the ZnO/Cd0.25Zn0.75O interface, strained to ZnO (0001) was studied in HSE06+SOC (remark: this method failed a lab check: barrier for holes), where its valence band discontinuity ΔEv (positive if higher in ZnO) equals -0.0613 eV.

the BiScO3/La0.5Y0.5LuO3 interface, strained to PrScO3 (001) was studied in a dielectric-dependent hybrid+SOC, where its valence band discontinuity ΔEv (positive if higher in BiScO3) equals 0.329 eV, its theoretical bandgap of BiScO3 equals 3.48 eV and its theoretical bandgap of La0.5Y0.5LuO3 equals 6.45 eV.

Within a dielectric-dependent hybrid+SOC, Na0.5Ag0.5TaO3/NaTaO3 on KTaO3(001) is found to have a valence band discontinuity ΔEv (positive if higher in Na0.5Ag0.5TaO3) of 0.490 eV, a theoretical bandgap of Na0.5Ag0.5TaO3 of 3.53 eV and a theoretical bandgap of NaTaO3 of 4.06 eV.

Within a dielectric-dependent hybrid+SOC, β-Ga2O3/β-Al0.75In0.25GaO3 on β-Ga2O3(001) (remark: this method failed a lab check: barrier for holes) is found to have a valence band discontinuity ΔEv (positive if higher in β-Ga2O3) of 0.0126 eV.

Within a dielectric-dependent hybrid+SOC, the β-Al0.25In0.25Ga1.5O3/β-AlIn0.25Ga0.75O3 interface, strained to β-Ga2O3 (010) (remark: this method failed a lab check: barrier for holes) is found to have a valence band discontinuity ΔEv (positive if higher in β-Al0.25In0.25Ga1.5O3) of 0.0948 eV.

Within a dielectric-dependent hybrid+SOC, β-Al0.75In0.25GaO3/β-Al1.5Ga0.5O3 on β-Al1.25Ga0.75O3(010) (remark: this method failed a lab check: barrier for holes) is found to have a valence band discontinuity ΔEv (positive if higher in β-Al0.75In0.25GaO3) of 0.241 eV.